Calculated properties

Calculations on SiHCl3 adsorbed on Si-terminated IrSi(011) (axes b < a < c) precovered with 19.1 Ir per nm² (1.57 nm² cell) with rev-vdW-DF2 (remark: the surface itself rearranges; it may split as it lands) yield a q_ads (Bader) of 0.09 e, a ΔΦ (after minus before adsorption) of -0.49 eV and an ω_max of the adsorbate (harmonic) of 2161 1/cm.